First-principles data

rev-vdW-DF2 on r2SCAN+rVV10 geometries predicts that one Se atom on free-standing monolayer h-BN with a single N vacancy (the relaxed defect's two sides differ, and one is called the upper, at the transition state for passing through) has a net spin moment of 1 μB.
rev-vdW-DF2 on r2SCAN+rVV10 geometries gives a single B atom on a pristine freestanding hexagonal SiO₂ bilayer (at its deepest site) a net spin moment of 1 μB.
hybrid DFT (HSE06) predicts that a dangling orbital on arsenic back-bonded to one In and two Ga atoms close to where Al₂O₃ meets the In₀.₅Ga₀.₅As(110) surface (In₀.₅Ga₀.₅As side, 0.6 Å from interface 1, i.e. the upper (110) face of In₀.₅Ga₀.₅As meeting Al₂O₃) (remark: one site in one model; the defect moves or rebonds away from this site) has a net spin moment (charge state -1) of 0.00 μB, a length of the As atom's shortest bond, to Al (charge state -1) of 2.433 Å and an intrinsic atomic orbital (IAO) charge of the As atom (charge state -1) of -0.26 e.
hybrid DFT (HSE06) predicts that a Si vacancy near the interface of SiO2 on the polar faces of 4H-SiC (6.4 Å into the 4H-SiC from interface 2, the C face, (000-1), of 4H-SiC against SiO2, at a site bonded to 4 C) (remark: one site in one model) has a net spin moment (charge state -2) of 2 μB, a shortest distance across the vacancy, C-C (charge state -2) of 3.32 Å and a largest Hirshfeld spin of one atom, on C (charge state -2) of 0.54 μB.
hybrid DFT (HSE06) predicts that near-interface N_O plus H in an a-HfO₂/a-InGaZn₄O₇ stack (2.7 Å from interface 1 on the amorphous InGaZn₄O₇ side) (remark: one site in one model; the passivant doesn't stay bonded at the defect) has a net spin moment (charge state +4) of 2 μB and a largest Hirshfeld spin of one atom, on N (charge state +4) of 0.96 μB.
hybrid DFT (HSE06) predicts that H_i near the Si₃N₄/Al₀.₂₅Ga₀.₇₅N interface, both polar faces of Al₀.₂₅Ga₀.₇₅N (depth 5.8 Å in Al₀.₂₅Ga₀.₇₅N from interface 2 (N-polar (0001̄) Al₀.₂₅Ga₀.₇₅N/Si₃N₄), q = +1: bonded to 1 N, q = -1: bonded to 3 Al) (remark: one site in one model; the H stays a proton, with its electrons on the stack's own atoms) has a net spin moment (charge state 0) of 1 μB, a length of the H atom's shortest bond, to N (charge state 0) of 1.049 Å, an intrinsic atomic orbital (IAO) charge of the H atom (charge state 0) of 0.21 e and a largest Hirshfeld spin of one atom, on Ga (charge state 0) of 0.32 μB.
hybrid DFT (HSE06) predicts that near-interfacial H_i defect in an a-Al₂O₃/a-SiO₂ stack (0.3 Å from interface 2 in a-SiO₂, bonded to 1 O for q = +1 and to 1 Al for q = -1) (remark: one site in one model) has a net spin moment (charge state -1) of 0.00 μB, a length of the H atom's shortest bond, to Al (charge state -1) of 1.625 Å and an intrinsic atomic orbital (IAO) charge of the H atom (charge state -1) of -0.28 e.
HSE06+D3(BJ) predicts that interstitial H near the interface of h-BN on monolayer MoS2 (3.6 Å into the h-BN from interface 2, bonded to 1 N at charge +1, bonded to 2 B at charge -1) (remark: one site in one model) has a net spin moment (charge state -1) of 0.00 μB, a length of the H atom's shortest bond, to B (charge state -1) of 1.361 Å and an intrinsic atomic orbital (IAO) charge of the H atom (charge state -1) of -0.04 e.
hybrid DFT (HSE06) predicts that In_Ge in free-standing puckered monolayer GeS (remark: such sites, shapes and spins missed their lab check) has a net spin moment (charge -1) of 0.0 μB, a distance from the In atom to its nearest neighbour, S (charge -1) of 2.84 Å and a Bader charge of the In atom (charge -1) of 0.63 e.
hybrid DFT (HSE06) gives substitutional Rh on the Mo site in freestanding 2H-MoS₂ monolayer (remark: such sites, shapes and spins missed their lab check) a net spin moment (charge 0) of 1 μB, a distance from the Rh atom to its nearest neighbour, S (charge 0) of 2.27 Å, a Bader charge of the Rh atom (charge 0) of 0.34 e, a net spin moment (charge -1) of 0.0 μB, a distance from the Rh atom to its nearest neighbour, S (charge -1) of 2.27 Å and a Bader charge of the Rh atom (charge -1) of 0.34 e.
hybrid DFT (HSE06) predicts that near-interfacial H_i defect in an a-Al₂O₃/a-InGa₃Zn₂O₈ stack (d = 1.5 Å from interface 2 into a-InGa₃Zn₂O₈, bonding: 1 O (q = +1), 1 Al + 1 Zn (q = -1)) (remark: one site in one model) has a net spin moment (charge state -1) of 0.00 μB, a length of the H atom's shortest bond, to Al (charge state -1) of 1.696 Å and an intrinsic atomic orbital (IAO) charge of the H atom (charge state -1) of -0.40 e.
hybrid DFT (HSE06) predicts that a C dangling bond (backed by three Si) with added F near the interface of Al2O3 on 4H-SiC(0001) (1.0 Å into the 4H-SiC from interface 2, the C face, (000-1), of 4H-SiC against Al2O3) (remark: one site in one model; the passivant doesn't stay bonded at the defect; the defect moves or rebonds away from this site) has a net spin moment (charge state -1) of 1 μB, a length of the F atom's shortest bond, to Al (charge state -1) of 1.872 Å, an intrinsic atomic orbital (IAO) charge of the F atom (charge state -1) of -0.50 e and a largest Hirshfeld spin of one atom, on C (charge state -1) of 0.60 μB.